Calculated properties

- HCHO adsorbed on α-cristobalite SiO2(101) with 2.4 OSiMe3 and 2.4 OH per nm², coverage 0.61 per nm², intact: r²SCAN+rVV10 (remark: not checked against measurements; distant slab atoms move, so it may depend on the cell's size; one of several forms of this termination; at best metastable, as a reacted form is lower in r2SCAN+rVV10) adsorption energy, negative when adsorption is favourable -0.60 eV